Simulation summary

Crystal  Symmetry  Method  Band gap E<sub>g</sub> neglecting spin-orbit coupling (r2SCAN) [eV]
C<sub>2</sub>H<sub>8</sub>N<sub>4</sub>O<sub>6</sub>Zn  P-1  r2SCAN  4.39
Rb2CaSn2S4  C2/m  r2SCAN  1.15